DFT results

r2SCAN+rVV10 gives monoclinic Pu(HF2)F3 [C2/c, No. 15] a layer spacing in the crystal of 3.36 Å and a shortest contact between layers of 2.59 Å. HSE06 gives the (101) face of tetragonal AgCuIn2S4 (silver copper indium sulfide) [I-4, No. 82] (top layer Ag, then S, from the bulk band edges) an electron affinity of 4.69 eV.